DFT results

Ni_Ti^{×} in TiNi2Al intermetallic (P6_3/mmc, hexagonal) (vs. pure elements, 32 atoms/cell) was studied in mBEEF (remark: doubtful: it includes the strain energy of another functional's geometry), where its defect formation energy equals 2.06 eV. Within HSE06 hybrid DFT, Mg_In^{×} in strontium magnesium indium germanide SrMg2InGe (I4mm, tetragonal) (vs. pure elements, 25 atoms/cell) (remark: doubtful: it includes the strain energy of another functional's geometry) is found to have a defect formation energy of 0.65 eV. V_Pt^{×} (site 3 of 5) in Pt12AgZn3 intermetallic (P4/mmm, tetragonal) (vs. pure elements, 32 atoms/cell) was studied in r2SCAN meta-GGA, where its defect formation energy equals 1.27 eV. Within rev-vdW-DF2, V_Zn^{×} (site 2 of 3) in barium gold zinc germanide Ba2Au3Zn4Ge (P-4m2, tetragonal) (vs. pure elements, 30 atoms/cell) (remark: doubtful: it includes the strain energy of another functional's geometry) is found to have a defect formation energy of 0.70 eV. A neutral Sn vacancy in Cd2SnBr6 (C2/m) (36-atom cell, from the pure elements) was studied in rVV10, where its defect formation energy equals 2.46 eV. Within r2SCAN meta-GGA, V_Ga^{×} in barium gallium germanide BaGa2Ge2 (Cmcm, orthorhombic) (vs. pure elements, 30 atoms/cell) is found to have a defect formation energy of 1.74 eV. Within DFT (PBEsol), V_Ni^{×} in WNi2 intermetallic (Immm, orthorhombic) (Ni-rich environment, 27 atoms per supercell) is found to have a defect formation energy of 2.43 eV. Within vdW-DF3-opt2, a neutral Na-on-K antisite in KNa2Ag3P2 (R-3m) (32-atom cell, from the pure elements) (remark: doubtful: it includes the strain energy of another functional's geometry) is found to have a defect formation energy of 0.56 eV.